compound	case	theory	remark	result
amorphous InGaZnO4	Ga atom (bonded to 4 O; 3.70 Å from the defect) at an O vacancy holding one H (charge +1; as H on metal; the missing O was bonded to 2 In and 1 Ga; nearest metals Ga at 1.8 Å, In at 2.2 Å, In at 3.0 Å, Ga at 3.7 Å and Ga at 3.7 Å)	LAK on r2SCAN geometries	such values missed their lab check; a learned potential made the glass	nuclear quadrupole coupling constant C_Q of ⁷¹Ga -14.6 MHz
amorphous 1:3:2 indium-gallium-zinc oxide	Ga atom (bonded to 4 O at 1.82 to 1.85 Å), defect-free, quenched sample 4	HSE06 on r2SCAN geometries	such values missed their lab check; a learned potential made the glass	nuclear quadrupole coupling constant C_Q of ⁷¹Ga -12.3 MHz
amorphous Ga-Zn oxide (Ga:Zn = 5:1)	Ga atom (bonded to 4 O at 1.82 to 1.89 Å), defect-free, quenched sample 1	r²SCAN	such values missed their lab check; a learned potential made the glass	nuclear quadrupole coupling constant C_Q of ⁷¹Ga -16.6 MHz; ηQ 0.81
amorphous Ga-Zn oxide (Ga:Zn = 2:1)	Ga atom (bonded to 5 O; 3.85 Å from the defect) at interstitial H (charge +1; as a hydroxyl; nearest metals Ga at 2.2 Å, Ga at 2.3 Å, Ga at 2.6 Å, Ga at 2.8 Å and Ga at 3.4 Å)	r²SCAN	such values missed their lab check; a learned potential made the glass	nuclear quadrupole coupling constant C_Q of ⁷¹Ga 16.4 MHz; ηQ 0.56
amorphous 4:1:1 indium-gallium-zinc oxide	Ga atom (neighbours O at 1.89, 1.93, 1.94 and 2.05 Å; H at 1.63 Å; nearest metal Zn at 3.18 Å; 1.63 Å from the defect) at an O vacancy holding one H (charge -1; as H on metal; the missing O was bonded to 2 In and 2 Ga; nearest metals Ga at 1.8 Å, Ga at 2.2 Å, In at 2.3 Å, In at 2.3 Å and Ga at 3.4 Å)	LAK on r2SCAN geometries	such values missed their lab check; a learned potential made the glass; the structure isn't a minimum in HSE06; it may ionize in a larger cell; metals trap two of the electrons, and in HSE06 such forms are almost never as stable as charge +1	nuclear quadrupole coupling constant C_Q of ⁷¹Ga 8.4 MHz; ηQ 0.61
Ga2O3 in the amorphous phase	Ga atom (bonded to 4 O; 1.94 Å from the defect) at an O vacancy (charge 0; the missing O was bonded to 3 Ga; nearest metals Ga at 1.6 Å, Ga at 1.6 Å, Ga at 1.9 Å, Ga at 3.4 Å and Ga at 3.5 Å)	HSE06 on r2SCAN geometries	such values missed their lab check; a learned potential made the glass	nuclear quadrupole coupling constant C_Q of ⁷¹Ga -23.0 MHz
amorphous In-Ga-Zn oxide (In:Ga:Zn = 5:1:6)	Ga atom (with a share of the trapped electrons; neighbours O at 1.92, 1.93 and 1.94 Å; nearest metal Zn at 2.46 Å; 1.74 Å from the defect) at an O vacancy (charge 0; the missing O was bonded to 1 In, 1 Ga and 1 Zn; nearest metals Zn at 1.5 Å, Ga at 1.7 Å, In at 2.7 Å, Zn at 3.2 Å and Zn at 3.4 Å)	r²SCAN	such values missed their lab check; a learned potential made the glass; it may ionize in a larger cell	nuclear quadrupole coupling constant C_Q of ⁷¹Ga -15.6 MHz; ηQ 0.82
amorphous 1:4:1 indium-gallium-zinc oxide	Ga atom (bonded to 5 O at 1.86 to 1.98 Å), defect-free, quenched sample 1	HSE06 on r2SCAN geometries	such values missed their lab check; a learned potential made the glass	nuclear quadrupole coupling constant C_Q of ⁷¹Ga -20.0 MHz
amorphous 1:1:4 indium-gallium-zinc oxide	Ga atom (bonded to 4 O; 3.45 Å from the defect) at interstitial H (charge -1; as H on metal; nearest metals Ga at 1.6 Å, Zn at 2.6 Å, Zn at 2.9 Å, Zn at 3.0 Å and Zn at 3.0 Å)	LAK on r2SCAN geometries	such values missed their lab check; a learned potential made the glass; usually not the lowest form at this charge	nuclear quadrupole coupling constant C_Q of ⁷¹Ga -9.2 MHz